Simulation summary

AgSn [R-3m] by r2SCAN -> energy of formation 0.13 eV/atom
HNiO₂ [C2/m] by PBEsol -> energy of formation -0.97 eV/atom; vs measured: HNiO2 (phase not stated): formation enthalpy = -391.2 kJ/mol, or -1.014 eV/atom (298 K)
PbCaZr2O6 [P4/mmm] by LDA (remark: doubtful: it includes the strain energy of another functional's geometry) -> energy of formation -3.16 eV/atom
W3MoS8 [P-6m2] by AM05 (remark: doubtful: it includes the strain energy of another functional's geometry) -> energy of formation -0.84 eV/atom
PtCoSi2 [Pmc21] by r2SCAN (remark: doubtful: it includes the strain energy of another functional's geometry) -> energy of formation -0.59 eV/atom
SrMgSe₂ [R-3m] by r2SCAN+D3(BJ) (remark: doubtful: it includes the strain energy of another functional's geometry) -> energy of formation -1.89 eV/atom
CoAuSn₈ [C222] by PBE (remark: doubtful: it includes the strain energy of another functional's geometry) -> energy of formation -0.05 eV/atom
VMn₃N [Pm-3m] by SevenNet-l3i5 (machine-learned potential) -> energy of formation -0.24 eV/atom
ordered Mg₀.₅Cd₀.₅CuO₂ [Pm] by r2SCAN -> energy of formation -1.26 eV/atom
RuTaO₄ [Cmmm] by LAK (remark: doubtful: it includes the strain energy of another functional's geometry) -> energy of formation -2.25 eV/atom
ZrTaV₂N₄ [R-3m] by PET-OMAD-S (machine-learned potential) -> energy of formation -1.31 eV/atom
Y₃InN₄ [R-3m] by PBE -> energy of formation -1.22 eV/atom
GaS [P-6m2] by revPBE+D3 -> energy of formation -0.80 eV/atom; vs measured: GaS (P63/mmc): formation enthalpy = -196 kJ/mol, or -1.02 eV/atom
Cd2PbSnS4 [Cmmm] by PET-OMAD-S (machine-learned potential) -> energy of formation -0.49 eV/atom
ordered Sr₀.₅Ba₀.₅H₂ [P4/mmm] by AM05 -> energy of formation -0.58 eV/atom
Ru7Rh [Amm2] by MACE-MPA-0 (machine-learned potential) -> energy of formation 0.00 eV/atom